Computed values

## AlSc2YN4 in R-3m, Va_N (q = 0) defect (next to 3 Sc and 3 Y), 32 atoms per supercell, pure elements as reference
GGA-PBEsol results
E_form: 3.68 eV

## Ga2Cu2NiPdZr2 in P-4m2, Va_Cu (q = 0) defect (14-fold site), 32 atoms per supercell, pure elements as reference
HSE results
remark: doubtful: it includes the strain energy of another functional's geometry
E_form: 0.38 eV

## ZnNaSO4F in C2/c, Va_Na (q = 0) defect, 32 atoms per supercell, pure elements as reference
GGA-PBEsol results
E_form: 5.10 eV

## AgSbTe2 (silver antimony telluride) in P-3m1, Va_Te (q = 0) defect (next to 6 Sb), 36 atoms per supercell, pure elements as reference
PET-OMat-S (machine-learned potential) results
E_form: -0.44 eV